{"compound": "Sn2GeSi11", "space_group": "P1", "system": "Ga atom occupying a Sn lattice site (GaSn) (next to 2 Si and 2 Sn), 1 in every 4 substituted", "method": "DFT (r2SCAN)", "density of electronic states g(E) within roughly 0.4 eV on either side of the Fermi level [states/eV per atom]": 0.040}